Computed values

- TiN (100)/KO (010) Schottky contact, fit 2: r2SCAN+rVV10 with HSE06 band edges (remark: this method failed a lab check: a barrier's change between two metals on one substrate) electron barrier 0.947 eV, hole barrier 3.29 eV
- Pnma ZrGe(110) on I-42d CuBSe2(101): r2SCAN+rVV10 with HSE06 band edges (remark: this method failed a lab check: a barrier's change between two metals on one substrate) electron barrier 1.22 eV, hole barrier 1.13 eV
- P4/mbm V3B2(100) on P4/nmm NdOBr(001): r2SCAN+rVV10 with HSE06 band edges (remark: this method failed a lab check: a barrier's change between two metals on one substrate; 4f levels left out) electron barrier 1.06 eV, hole barrier 4.44 eV
- Ti3B4 (001)/Na2Te (110) Schottky contact, fit 2: r2SCAN+rVV10 with HSE06 band edges (remark: this method failed a lab check: a barrier's change between two metals on one substrate) electron barrier 0.0999 eV, hole barrier 2.62 eV